Q: What does PBEsol on HSE06 geometries give for an O_i-Ge_La pair in hexagonal La2O3 in P-3m1 (charge 0, spin 1/2, about C1 symmetry, nucleus: La with 7 O at 2.36 to 2.72 Å, 2.49 Å from the atom with the most spin) (remark: this charge is never the stable one)?
A: The net spin on the atom (in its Voronoi cell) is 0.021 electrons.